DFT results

When Ni2GaAs (Pmc21) (+1.5% shear strain between [010] and [001]) is calculated with DFT (PBE), the average distance from each atom to its closest neighbor is 2.362 angstrom, the min. Ga–1NN distance is 2.383 angstrom and the longest Ga bond length in the first coordination shell is 2.567 angstrom.
We ran DFT (PBE) on zinc blende ZnS (F-43m) and found that its conduction-band effective mass is 0.17 m_e. Experiment gives ZnS (F-43m) an electron mass of 0.34 m_e (cubic).
When MnCdSSe (Cm) is calculated with DFT-LDA, the largest atomic spin magnetic moment is 4.492 Bohr magnetons.
When Ni2SeS (P-6m2) (+3% [1-100] uniaxial strain, lateral dimensions fixed) is calculated with DFT (PBE), the average distance from each atom to its closest neighbor is 2.434 angstrom, the min. S–1NN distance is 2.417 angstrom and the longest S bond length in the first coordination shell is 2.494 angstrom.
We ran DFT (PBE) on TaNbW2 (P2/m) (+3% uniaxial strain along [010]) and found that its longest Ta bond length in the first coordination shell is 2.851 angstrom and its mean transverse strain ε_trans is -1.065 %.
We ran r2SCAN meta-GGA on a sheet of ScSbSeTe2 (+2% biaxial strain in its plane) and found that its calculated band gap is 1.25 eV.
When AuCs2Br4 (I4/mmm) is calculated with DFT (PBEsol), the calculated band gap is 0.00 eV.
We ran DFT-LDA on NbTaN2 (P2/m) and found that its a-axis length is 5.349 angstrom, its unit cell dimension b is 3.082 angstrom, its c-axis length is 7.542 angstrom, its density ρ is 12.09 g/cc, its average distance from each atom to its closest neighbor is 2.153 angstrom and its interaxial angle β in the conventional cell is 90.03 deg.